Rb4PdP2Se8 in P-1 was studied in r2SCAN+rVV10, where its volume equals 30.8 Å³ per atom.